Simulation summary

According to EAM (force field), hcp iron (+3% axial strain in the [112̄0] direction) (remark: without LO-TO splitting) has a highest phonon wavenumber at q = 0 (without LO–TO splitting) of 248 1/cm.
According to r2SCAN, strontium aluminum niobate (Sr₂AlNbO₆) (#123) has a computed VBM–CBM gap of 0.8 eV.
At the PBE0@PBE level, ZrGeSi₂O₈ (#10) (+2% equibiaxial strain in (100)) shows a computed smallest valence-to-conduction band gap at the same k-point of 4.242 eV.
According to PBE, VCrMo₂N₄ (#164) ((0001) in-plane biaxial strain of -3.6%, no out-of-plane cell relaxation) (remark: doubtful) has a computed VBM–CBM gap of 0.0 eV.
According to SevenNet-0 (machine-learned potential), In2GaAlSe6 (P-6m2) has a Hill-averaged shear modulus GH of 6.05 GPa, a modulus of elasticity (Hill average) of 17.49 GPa, an elastic stiffness c11 of 63.16 GPa, an elastic stiffness c12 of 62.54 GPa, an elastic stiffness c13 of 39.87 GPa and an elastic stiffness c33 of 77.45 GPa.
According to PET-OMat-S (machine-learned potential), Si3C (P3m1) has a formation energy from the elements of 0.3 eV per atom.
According to revPBE, MgCdSn₂O₆ (#146) has a computed VBM–CBM gap of 1.7 eV.
At the LDA level, La₂BiTiO₆ (#225) shows a density ρ of 7.439 g/cm3, an average nearest-neighbor distance of 2.146 angstrom, a lattice parameter along the a axis of 8.258 angstrom and a mean bond length between the Bi site and its 6 nearest neighbours of 2.216 angstrom.
At the PBE level, AlScInN₃ (#156) shows a mean atomic volume of 11 Å3/atom.
According to PBEsol, NbV3O8 (C2/m) has a mean atomic volume of 10 Å3/atom.
According to PBEsol, AgCoO2 (R-3m) (+1.5% shear strain between [0001] and [11-20]) (remark: without LO-TO splitting) has a highest phonon wavenumber at q = 0 (without LO–TO splitting) of 625 1/cm.
At the PET-OMAD-S (machine-learned potential) level, VW2N3 (R32) (R32 order with 42% unlike pairs) shows a mean atomic volume of 10 Å3/atom.